Mg(fluoropyrazine)(triazine)ZrF6 at −1% strain by the DFT code (rVV10) => free diameter at the neck 3.04 Å, binding of CO2 66.6 kJ/mol, binding of C2H2 70.2 kJ/mol, binding of Xe 50.6 kJ/mol
Mg(pyrazine)2GeF6 by PBE-D4 => free diameter at the neck 3.56 Å, binding of CO2 45.3 kJ/mol, binding of C2H2 48.9 kJ/mol, binding of Xe 35.2 kJ/mol
[Zn(SnF₆)(pyrazine)2]_n (ε = +0.5%) by the DFT code (rVV10) => free diameter at the neck 3.91 Å, binding of CO2 55.6 kJ/mol, binding of C2H2 60.5 kJ/mol, binding of Xe 45.3 kJ/mol
Cd(pyrazine)(triazine)GeF6 by PBE-D4 => free diameter at the neck 3.97 Å, binding of CO2 45.7 kJ/mol, binding of C2H2 47.1 kJ/mol, binding of Xe 36.6 kJ/mol
[Ni(ZrF₆)(pyrazine)2]_n (ε = +0.6%) by r²SCAN-D4 geometry with van der Waals radii => free diameter at the neck 3.03 Å